DFT results

compound & symmetry & system & functional & remark & result \\
\hline
KEuSiS4 & P21/m & - & HSE12 & - & highest spin moment of any atom 6.143 Bohr magnetons \\
hexagonal Gd$_{2}$O$_{3}$ & P$\bar{3}$m1, No. 164 & - & TASK & - & highest spin moment of any atom 6.744 Bohr magnetons \\
K$_{4}$Na$_{2}$AsBi & P$\bar{6}$m2, No. 187 & point defect Sn$_{Bi}$, 1 of 4 replaced & mBEEF & - & highest spin moment of any atom 0.323 Bohr magnetons \\
KMnSbCl$_{6}$ & P312, No. 149 & - & revTPSS & - & highest spin moment of any atom 4.499 Bohr magnetons \\
InMnF$_{3}$ & Ama2, No. 40 & - & BEEF-vdW & not the ground state & highest spin moment of any atom 4.551 Bohr magnetons \\
Pt$_{5}$NiCu$_{6}$(001) surface & Immm, No. 71 & thickness t = 5.7 Å & PBEsol+SOC & - & highest spin moment of any atom 0.482 Bohr magnetons; maximum absolute local orbital moment 0.132 Bohr magnetons \\
BaPb$_{2}$C$_{2}$O$_{6}$F$_{2}$ & R$\bar{3}$m, No. 166 & point defect In$_{Pb}$, 1 of 8 replaced & DD-r²SCANH & doubtful: the result may have an error that comes from the set-up or the analysis & highest spin moment of any atom 0.195 Bohr magnetons \\
Ge$_{2}$SnF$_{8}$ & C2/m, No. 12 & point defect S$_{F}$ (site 3 of 3), 1 of 24 replaced & r²SCAN+rVV10 & doubtful: differences from other cells or methods may come from unequal k-meshes, smearings or other settings & highest spin moment of any atom 0.238 Bohr magnetons \\
BaIrPtS$_{5}$O & P1, No. 1 & - & DFT-HSE06 & - & highest spin moment of any atom 0.379 Bohr magnetons \\
Sr2LaNbN4 & Pmn21 & neutral Nb vacancy, 32-atom cell & DFT-HSE06 & doubtful: differences from other cells or methods may come from unequal k-meshes, smearings or other settings & highest spin moment of any atom 1.576 Bohr magnetons \\
Rb$_{3}$CrH$_{6}$ & Fm$\bar{3}$m, No. 225 & - & DFT-r2SCAN & - & highest spin moment of any atom 2.091 Bohr magnetons \\
orthorhombic Ba2SiO4 & Pnma & Sc substituting for Ba (20-fold site), 1 in 8 & DFT-PBEsol & doubtful: two programs disagree under PBEsol & highest spin moment of any atom 0.462 Bohr magnetons \\
VSe$_{2}$ & P$\bar{6}$m2, No. 187 & atomically thin sheet, 3L & r²SCAN+D3(BJ) & - & highest spin moment of any atom 1.107 Bohr magnetons \\
NaYPO$_{4}$F & C2/m, No. 12 & point defect Hf$_{Y}$, 1 of 4 replaced & DFT-PBEsol & doubtful: differences from other cells or methods may come from unequal k-meshes, smearings or other settings & highest spin moment of any atom 0.433 Bohr magnetons \\
Na2Li2IrO4 & C2/m & (001) surface, 18.0 Å film & HISS & - & highest spin moment of any atom 0.639 Bohr magnetons \\
FeN$_{4}$(110) surface & P$\bar{1}$, No. 2 & thickness t = 3.6 Å & DFT-HSE06 & - & highest spin moment of any atom 2.852 Bohr magnetons \\
ReO$_{2}$F$_{3}$ & P2$_{1}$/c, No. 14 & point defect Cl$_{O}$ (site 2 of 2), 1 of 16 replaced & r²SCAN+rVV10 & doubtful: the result may have an error that comes from the set-up or the analysis & highest spin moment of any atom 0.414 Bohr magnetons \\
MnTa$_{2}$S$_{6}$ & C2/m, No. 12 & atomically thin sheet, 2L & HSEsol & - & highest spin moment of any atom 2.176 Bohr magnetons \\
RuCoPbO$_{6}$ & P312, No. 149 & - & DFT-HSE06 & - & highest spin moment of any atom 1.032 Bohr magnetons \\
GdSeO$_{3}$Cl(010) surface & Pnma, No. 62 & thickness t = 3.5 Å & DFT-PBEsol & - & highest spin moment of any atom 6.819 Bohr magnetons \\
Na2MoCl4F2 & C2/m & - & DFT-r2SCAN & - & highest spin moment of any atom 1.694 Bohr magnetons \\
Ga$_{2}$V$_{2}$O$_{7}$(110) surface & C2/m, No. 12 & thickness t = 9.7 Å & HISS & - & highest spin moment of any atom 1.489 Bohr magnetons \\
GaS & R$\bar{3}$m, No. 166 & point defect Fe$_{S}$, 1 of 26 replaced & TM & doubtful: the run may have ended in a false, metastable or unconverged electronic or spin state & highest spin moment of any atom 2.420 Bohr magnetons \\
Ra$_{2}$IrNiO$_{6}$ & Fm$\bar{3}$m, No. 225 & - & r²SCAN+rVV10 & - & highest spin moment of any atom 1.754 Bohr magnetons \\